Calculated properties

the reaction Zr(C2H5)Cp2Cl* + H* → ZrCp2Cl* + C2H6* on Al-terminated D023-ZrAl3(110)
functional: rev-vdW-DF2
Zr-C separation at the saddle point for the dissociating bond: 2.55 Å
r(C···H) of the newly forming bond in the transition structure: 1.49 Å
imaginary frequency of the transition state (magnitude, rigid slab): 1054 1/cm
net atomic Bader charges summed over the adsorbate in the transition state: -0.58 e
ZPE correction to Ea,fwd: 0.02 eV

the reaction Zr(CH3)2(Cp)* → Zr(CH3)(Cp)* + CH3* on Si-terminated ZrSi2(021) (axes c < a < b)
functional: rev-vdW-DF2
Zr-C separation at the saddle point for the dissociating bond: 3.04 Å
imaginary frequency of the transition state (magnitude, rigid slab): 89 1/cm
net atomic Bader charges summed over the adsorbate in the transition state: -0.09 e
ZPE correction to Ea,fwd: 0.04 eV